Computed values

CuNa3Te2 in Ibam by r²SCAN → net magnetization 0.00 μB/atom